Computed values

[r2SCAN-D4//ωB97X-D3(BJ)] reactant complex of the gas-phase addition WO2Cl2 + SiH3N(CH3)2 → WO(N(CH3)2)(SiH3O)Cl2, singlet (remark: not checked against measurements): enthalpy change from the free reactants at 298 K = -67.3 kJ/mol
[transition-state theory on RPBE] isolated W adatom on 2 ML of pseudomorphic Ru on Pt(111) (remark: not checked against measurements; the added element's arrangement is assumed; the prefactor is assumed, and may be tenfold off): hopping rate per path in the easiest direction at 25 °C = 770 s⁻¹, hopping rate per path in the easiest direction at 100 °C = 95000 s⁻¹, hopping rate per path in the easiest direction at 250 °C = 2.5e+07 s⁻¹, hopping rate per path in the easiest direction at 400 °C = 5.7e+08 s⁻¹
[r2SCAN+rVV10] fluorinated (010) surface of β-Ga₂O₃, with terminal and bridging F at 2.9 and 8.7 nm⁻² respectively, etch step *GaF2 + HCl(g) → *GaF2-Cl + H (on 1 O) (HCl splitting its H-Cl bond), at a site with one Ga that starts bonded to F at 1.75, F at 1.99, O at 1.87, O at 1.87 and O at 2.05 Å, 1.37 nm² cell (remark: the surface is metastable, as it has a lower form): calculated HOMO–LUMO gap of the thin slab before the step, including surface states = 3.27 eV, calculated thin-slab bandgap (transition state, surface states included) = 3.26 eV, calculated post-reaction thin-slab bandgap (products adsorbed, surface states included) = 2.61 eV
[DFT (r2SCAN)] non-crystalline In–Ga–Zn oxide with [In]:[Ga]:[Zn] = 1:1:4, O atom (bonded to 1 In, 1 Ga and 2 Zn; 3.24 Å from the defect) at an O vacancy holding one H (charge +1; as H on metal; the missing O was bonded to 1 Ga and 2 Zn; nearest metals Ga at 1.8 Å, Zn at 2.1 Å, Zn at 2.8 Å, Zn at 3.2 Å and Zn at 3.3 Å) (remark: such values missed their lab check; a learned potential made the glass): electric quadrupole coupling constant C_Q of the O-17 nucleus = 1.78 MHz, EFG tensor asymmetry = 0.59
[RPBE-D3//r2SCAN+rVV10] NH2 adsorbed on bare GaSb(110), coverage 0.63 per nm², intact (remark: the same calculation in r2SCAN+rVV10 missed its lab check): adsorption energy, negative when adsorption is favourable = -1.91 eV
[PBEsol (partly with r2SCAN force constants) + T-matrix and Boltzmann transport] c-boron nitride, point defect Moᵢ, neutral, 1e20 defects/cm³, 300 K, relaxation-time approximation (remark: the same calculation in r2SCAN missed its lab check; from a small supercell, whose images affect the defect strongly): upper cutoff frequency for 50% of the cumulative phonon thermal conductivity = 9.9 THz, phonon mean free path at 50% cumulative thermal conductivity = 45 nm
[r2SCAN ΔSCF] sandwich of non-crystalline Al₂O₃ between molybdenum (110) slabs enriched in oxygen by 6.2 atoms per nm², O atom (bonded to 3 Al at 1.74 to 1.93 Å; 2.8 Å from the defect's centre; 3.1 Å into the amorphous Al2O3 from the electrode's outer plane) at H on O's site (1.0 Å outside the electrode's outer plane) in a stack (remark: atoms' shifts narrowly missed their lab check; one small model of the interface; the stack has a lower, rebuilt form): O 1s BE shift vs. the same atom without the defect = 0.04 eV
[r2SCAN+rVV10] non-crystalline GeSe₂, reaction Ge-Se + H2S → Ge-SH + H-Se of one molecule with one Ge-Se bond, mean over 3 typical bonds (remark: barely checked against measurements; a learned potential made the glass; probably about 0.2 eV too low, to judge by coupled cluster on molecules): barrier height from the molecule's lowest-energy configuration adjacent to the bond = 0.67 eV
[hybrid DFT (HSE06)] α-Al2O3 (space group R-3c), Cr on Al's site, charge +2, spin 1/2, about C1 symmetry, nucleus: Cr with 6 O at 1.68 to 1.98 Å, part of the defect and with the most spin (remark: not checked against measurements): chromium-53 nuclear quadrupole coupling constant (NQCC) = -29.7 MHz, asymmetry parameter of the electric-field-gradient (EFG) tensor = 0.17
[PBEsol on HSE06 geometries] ordered Hf₀.₅Zr₀.₅O₂ (space group Pc), La_Zr–Hᵢ, polar orthorhombic phase, Hf and Zr in alternate (001) planes, charge -1, spin 1/2, about C1 symmetry, nucleus: Zr with 7 O at 2.08 to 2.21 Å, 3.29 Å from the atom with the most spin (remark: hardly checked against measurements for such a metal; this charge is never the stable one; much of the isotropic part may be the PAW potential's error; the isotropic part is numerically unsure by about 3 MHz; the orbital term is left out, and may be large; the isotropic part lacks core polarization): isotropic ⁹¹Zr HFCC = 22.2 MHz
[r2SCAN on HSE06 geometries] polar orthorhombic hafnium dioxide (space group Pca2₁), Sc_Hf–Si_Hf, charge 0, spin 1/2, about C1 symmetry, nucleus: Si with 6 O at 1.77 to 1.87 Å, part of the defect, 1.77 Å from the atom with the most spin (remark: a lower, rearranged state exists; the electron may be partly the host's own; the isotropic part lacks core polarization): ²⁹Si Fermi contact term = 31.4 MHz, silicon-29 dipolar hyperfine coupling constant (A∥ − A_iso)/2 = -0.47 MHz
[r2SCAN+rVV10] clean (110)-oriented GaAs surface, reaction PH3(g) → PH2* + H* (dissociative adsorption; PH2 goes to the Ga atom and H to the Sb atom) at two bonded surface atoms (bare Ga and bare Sb), 1.35 nm² cell: interatomic distance of the newly created P-Ga bond in the reaction product = 2.32 Å, interatomic distance of the newly created H-Sb bond in the reaction product = 1.75 Å